Computed values

Compound & System & Functional & Total iron spin population [electrons] & Total oxygen spin population [electrons] & Total tin spin population [electrons] \\
\hline
rutile tin dioxide & substitutional Fe impurity at the Sn site, charge -1, spin 5/2, about D2h symmetry & r²SCAN on HSE06 geometries & 4.23 & 0.73 & 0.04 \\